DFT-r2SCAN predicts that an O atom (bonded to 1 Ga and 2 Zn; 2.73 Å from the defect) at an O vacancy holding two H (charge 0; as two H on metals; the missing O was bonded to 1 Ga and 2 Zn; nearest metals Zn at 1.7 Å, Ga at 2.2 Å, Zn at 2.6 Å, Zn at 3.3 Å and Ga at 3.7 Å) in InGaZnO4 (amorphous, low density, 5.53 g/cm³) (remark: not checked against measurements; a learned potential made the glass; includes a lasting rearrangement of the glass; with the core hole its sign may differ) has a ΔEB(O 1s, initial state) with respect to the pristine-film O average of -0.48 eV and an O 1s binding energy shift in the initial-state approximation, relative to the same atom without the defect of 0.12 eV.